First-principles data

Within revPBE, HfNb2O6 [C222] (remark: without LO-TO splitting) is found to have a highest Γ-point phonon frequency of 865 cm⁻¹. InGa4Al3N8 [Cm] was studied in SevenNet-0 (machine-learned potential), where its formation energy per atom equals -0.77 eV/atom. Within r²SCAN, Rb3FeF6 [Fm-3m] is found to have a largest on-site spin moment of 4.290 Bohr magnetons. HfTiSi2O8 [Pmmm] ((010) in-plane biaxial strain of -3%) was studied in r²SCAN, where its mean atomic volume equals 9.2 Å3/atom. Within PBE+D4, InGa3Se2S2 [P3m1] (at p = 1 GPa) is found to have an orientationally averaged effective hole mass (harmonic average) of 0.269 m_e. La2WMoN6 [Pmm2] (at p = 5 GPa) was studied in PBE, where its mean atomic volume equals 13.0 Å3/atom. Within PBE+U, Gd9W4Sb [P63/mmc] is found to have a net magnetic moment μ of 5.02 μB per atom. In the lab, TaN (P-62m) shows a Young's modulus of 575.65 GPa (ε, 293 K). Within LDA, TaN [P-62m] is found to have a density of states N(E) averaged over approximately EF ± 0.2 eV of 0.095 states/eV per atom, a G_VRH of 204.1 GPa, an aggregate Young's modulus Y (VRH) of 511.6 GPa, a single-crystal elastic constant C11 of 582.3 GPa, a single-crystal elastic constant C12 of 237.6 GPa and a single-crystal elastic constant C13 of 184.7 GPa.